[PBEsol] OH-terminated α-cristobalite SiO2(101) with 4.9 single Si-OH groups per nm², band of the bend of CH bonded to two C and Hf (mixed with the C-C stretch of CH bonded to two C and Hf; the 2nd highest in wavenumber of 7 such; 2 modes per cell) at the reacting site after the step O-H* + Hf(MeCp)2Me(OMe) → O-Hf(MeCp)Me(OMe)* + MeCpH, 1.6 nm² cell (remark: such values missed their lab check in r2SCAN+rVV10; the product may have lower forms): harmonic wavenumber (intensity-weighted mean) = 1225 cm-1
[rev-vdW-DF2] hydroxylated α-Al2O3(0001) (15.3 bridging OH/nm²), band of the O-H stretch of OH bonded to Hf (3 modes per cell) at the reacting site before the step O-H* + O-Hf(OH)3* → (O)2Hf(OH)2* + H2O (earlier: HfCl4 binds at O-H and loses Cl as HCl, then H2O replaces the grafted group's Cl with OH, releasing HCl (three times)), 1.4 nm² cell (remark: such values missed their lab check in r2SCAN+rVV10): harmonic wavenumber (intensity-weighted mean) = 3730 cm-1
[r2SCAN] gallium(III) nitride, P-on-N substitution next to a Li-on-Ga substitution, charge -2, C3v symmetry, local vibrational mode: the 3rd highest of 7, mostly of atoms other than the defect's Li, 2-fold degenerate (remark: may lie within the host's longitudinal optical band): harmonic wavenumber = 751 cm-1
[r2SCAN+rVV10] H-terminated Si(110) (apart from the reaction site), band of the umbrella of SiH3 bonded to Ge (mixed with the umbrella of SiH3 bonded to Si; one mode per cell) at the reacting site after the step Si2H6(g) → SiH3* + SiH3* (at two bonded surface atoms (bare Si and bare Ge)), 1.3 nm² cell (remark: the product may have lower forms): harmonic wavenumber = 854 cm-1, harmonic wavenumber with D in place of H = 631 cm-1
[PBEsol at r2SCAN's lattice] β-Ga2O3 in C2/m, C on O's site next to Si on Ga's site, charge -1, at a 4-fold site of O and a 4-fold site of Ga, Cs symmetry, local vibrational mode: the highest of 2, shared by the defect's C and Si (remark: its lab check passed, but had no case like this): harmonic wavenumber = 986 cm-1
[PBEsol] bare Mo(110), band of the antisymmetric Mo-O stretch of O bonded to three Mo (the higher in wavenumber of 2 such; one mode per cell) at the reacting site after the step OH* → O* + H* (earlier: OH is adsorbed alone), 1.1 nm² cell (remark: such values missed their lab check in r2SCAN+rVV10; the product may have lower forms): harmonic wavenumber = 411 cm-1
[PBEsol] β-Si3N4(0001) surface terminated with 6.0 NH2 and 6.0 NH per nm², band of the twist of CH2 bonded to C and N (the higher in wavenumber of 2 such; one mode per cell) at the reacting site before the step N-Hf(NH2)(NEtMe)2* + NH3 → N-Hf(NH2)2(NEtMe)* + HNEtMe (earlier: Hf(NEtMe)4 binds at N-H and loses NEtMe as HNEtMe, then NH3 replaces the grafted group's NEtMe with NH2, releasing HNEtMe), 1.5 nm² cell (remark: such values missed their lab check in r2SCAN+rVV10): harmonic wavenumber = 1277 cm-1
[RPBE at r2SCAN's lattice] InGaZnO4 in P2/m, N on O's site next to a vacancy of In, Ga and Zn ordered in rows, charge +1, C1 symmetry, local vibrational mode: the highest of 3 found about its light atoms (remark: its lab check passed, but had no case like this; the defect has a further local mode, which wasn't calculated): harmonic wavenumber = 970 cm-1
[PBEsol] bare Co(0001), band of the symmetric Co-Cl stretch of Cl bonded to three Co (mixed with the motion of the slab's own bonds; Mo-Cl stretch of Cl bonded to two Co and Mo; one mode per cell) at the reacting site after the step MoCl5 → MoCl4* + Cl*, 0.8 nm² cell (remark: such values missed their lab check in r2SCAN+rVV10; the product may have lower forms): harmonic wavenumber = 314 cm-1
[rev-vdW-DF2] Si0.5Ge0.5(100) with OH at each dimer's Si site and H at its Ge site, arranged on alternate sides of the dimer row, band of the Si-O stretch of OH bonded to Si (2 modes per cell) at the reacting site after the step O-H* + MoO2Cl2 → O-MoO2Cl* + HCl, 1.2 nm² cell (remark: one random arrangement of the alloy; the product may have lower forms): harmonic wavenumber (intensity-weighted mean) = 802 cm-1
[PBEsol] uncovered (111) face of iridium, band of the rock of CH3 bonded to C (mixed with the twist of CH2 bonded to C and Ir; twist of CH2 bonded to C and Zn; the highest in wavenumber of 3 such; 2 modes per cell) at the reacting site before the step ZnEt* → Zn* + Et* (earlier: ZnEt2 dissociates at its bond to Et), 1.0 nm² cell (remark: such values missed their lab check in r2SCAN+rVV10): harmonic wavenumber (intensity-weighted mean) = 1178 cm-1
[r2SCAN] germanium, substitutional Sb dopant next to a substitutional B dopant, at the measured lattice, charge 0, C3v symmetry, local vibrational mode: the 2nd highest of 2, mainly a stretch of Sb-B: harmonic wavenumber = 497 cm-1, harmonic wavenumber (64-site cell, one k-point) = 475 cm-1, harmonic wavenumber (¹⁰B in place of ¹¹B at the defect's B) = 520 cm-1
[r2SCAN+rVV10] clean AlN(10-10) slab, band of the C-H stretch of CH3 bonded to N (the 4th highest in wavenumber of 6 such; 2 modes per cell) at the reacting site after the step Hf(NMe2)4 → Hf(NMe2)3* + NMe2*, 0.9 nm² cell (remark: the product may have lower forms): harmonic wavenumber (intensity-weighted mean) = 3014 cm-1, anharmonic wavenumber (Morse estimate) = 2881 cm-1, harmonic wavenumber with D in place of H = 2217 cm-1
[r2SCAN+rVV10] uncovered (0001) face of ruthenium, band of the bend of CH bonded to two C and Ru (mixed with the C-C stretch of CH bonded to two C and Ru; the 5th highest in wavenumber of 7 such; one mode per cell) at the reacting site after the step RuCp2 → Ru(C5H5)* + C5H5*, 1.0 nm² cell (remark: such values missed their lab check in r2SCAN+rVV10; the product may have lower forms): harmonic wavenumber = 956 cm-1, harmonic wavenumber with D in place of H = 746 cm-1
[PBEsol at r2SCAN's lattice] hafnia in #29, F-on-O substitution next to a C-on-O substitution, charge +1, at a 3-fold site of O, C1 symmetry, local vibrational mode: the only one, an asymmetric Hf-C-Hf stretch (remark: its lab check passed, but had no case like this; the structure may be metastable in r2SCAN; may lie within the host's longitudinal optical band): harmonic wavenumber (96-site cell, one k-point) = 812 cm-1
[r2SCAN] bixbyite indium(III) oxide, F-on-O substitution next to a C-on-O substitution, charge -1, C1 symmetry, local vibrational mode: the highest of 3 (remark: its lab check passed, but had no case like this): harmonic wavenumber = 749 cm-1, harmonic wavenumber (¹³C in place of ¹²C at the defect's C) = 722 cm-1